Simulation summary

crystal & symmetry & system & functional & remark & result \\
\hline
Cs2RuO2Cl4 & I4/mmm & (100) surface, 7.2 Å film & r2SCAN & - & ionization potential (IP) 6.66 eV \\
Sc$_{2}$AsSe & #194 & Bi$_{\mathrm{Sc}}$ center, dopant: Bi, 25% & r2SCAN & - & N(E) within ~0.4 eV of E$_{F}$ 0.439 states/eV per atom \\
ScPO$_{3}$ & #160 & - & HSE06 & - & single-crystal elastic constant C44 22.24 GPa; Poisson's ratio (Voigt–Reuss–Hill average) 0.370; polycrystalline P-wave velocity 6.788 km/s; transverse wave speed c$_{T}$ in a polycrystalline solid 3.082 km/s; Debye temperature from elastic constants 426.4 K \\
Zn$_{5}$CuIr$_{2}$ & #139 & In$_{\mathrm{Zn}}$ center (next to 2 Cu, 4 Ir and 6 Zn), substituted fraction x = 1/20 & r2SCAN & - & N(E) within ~0.4 eV of E$_{F}$ 0.346 states/eV per atom \\
ZrNi$_{2}$Ge$_{2}$ & #129 & (100) facet, film thickness 5.7 Å & TM & - & N(E) within ~0.2 eV of E$_{F}$ 0.750 states/eV per atom \\
antiperovskite Cu$_{3}$PdN & - & C$_{\mathrm{N}}$ center, substituted fraction x = 1/8 & rev-vdW-DF2 & - & N(E) within ~0.4 eV of E$_{F}$ 0.137 states/eV per atom \\
Si$_{2}$CGe & #42 & (100) facet, film thickness 7.0 Å & PBEsol & - & ionization potential (IP) 4.95 eV \\
BiHgBaNa & #216 & neutral Ba$_{\mathrm{i}}$ center, 32-atom supercell, referenced to the pure elements & HSE06 & doubtful: it includes the strain energy of another functional's geometry & defect formation enthalpy ΔH$_{f}$ 0.99 eV \\